DFT results

[r2SCAN on HSE06 geometries] monoclinic ZrO2 in P21/c, Ba on Zr's site, charge -1, spin 1/2, about C1 symmetry, nucleus: Ba with 8 O at 2.39 to 3.28 Å, part of the defect, 4.45 Å from the atom with the most spin (remark: this charge is never the stable one; the isotropic part lacks core polarization): isotropic ¹³⁷Ba hyperfine coupling a = 95.2 MHz, anisotropic ¹³⁷Ba hyperfine parameter b (A∥ = a + 2b) = 29.9 MHz
[HSE06] monoclinic hafnium dioxide, Ba-on-Hf substitution next to an O vacancy (Ba_Hf–V_O), charge +1, spin 1/2, on the O site with 3 Hf at a mean 2.08 Å, about C1 symmetry, nucleus: Ba with 8 O at 2.40 to 3.35 Å, part of the defect, 2.42 Å from the atom with the most spin (remark: this charge is never the stable one; the isotropic part lacks core polarization): isotropic ¹³⁷Ba hyperfine coupling a = 107 MHz, anisotropic ¹³⁷Ba hyperfine parameter b (A∥ = a + 2b) = 41.8 MHz